DFT results

HSE06 run on RbScSe₂ (space group R3̄m) finished: theoretical band gap Eg = 2.33 eV
PBEsol run on CrNi4 (space group I4/m), compare: elements finished: GGA-PBEsol atomic volume = 10.41 Å³/atom, formation energy calculated with the PBEsol functional = -0.029 eV per atom, maximum local magnetic moment (PBEsol) = 0.00 Bohr magnetons